First-principles data

Tl2MnSnCl6 [R-3]; MACE-MPA-0 (machine-learned potential) (remark: not the ground state); volume 29.3 Å³ per atom
hexagonal Ti3Sn, point defect In_Sn, 1/6 substitution; r2SCAN+D3(BJ)-ATM; DOS near E_F (about ±0.4 eV) 1.076 states/eV per atom
trigonal Nb6SnSe8 [P-3], point defect S_Se (6-fold site), 1/16 substitution; MACE-MPA-0 (machine-learned potential); ΔE_sub -0.45 eV
tetragonal CrAu12In3 [P4/mmm], neutral point defect O_i, 32-atom supercell, referenced to the pure elements; DFT-r2SCAN; E_form 0.06 eV